Simulation summary

the gas-phase ligand exchange TiBr4 + Al(N(CH3)2)3 → Ti(N(CH3)2)Br3 + Al(N(CH3)2)2Br by PBE0-D3(BJ)//ωB97X-D3(BJ) (remark: not checked against measurements) => heat of reaction ΔH at 298 K -55.8 kJ/mol